amorphous In-Ga-Zn oxide (In:Ga:Zn = 4:1:1), O atom (bonded to 2 In, 1 Ga and 1 Zn; 2.83 Å from the defect) at interstitial H (charge -1; as a hydroxyl; nearest metals Zn at 2.3 Å, In at 2.5 Å, In at 2.6 Å, In at 2.6 Å and In at 2.8 Å) / HSE06 on r2SCAN geometries (remark: such values missed their lab check; a learned potential made the glass; it may ionize in a larger cell; metals trap two of the electrons, and in HSE06 such forms are almost never as stable as charge +1) / ¹⁷O quadrupolar coupling constant C_Q: -2.64 MHz
reaction Ti(CH3CH(CH2)CH3)(CH3)Cl2* + H* → Ti(CH3)Cl2* + CH3CH(CH3)CH3* on Al-terminated γ-TiAl(110) / optB88-vdW//rev-vdW-DF2 (remark: this method puts whole depositions too far uphill) / surface reaction energy ΔE, each adsorbate in its own cell: 0.06 eV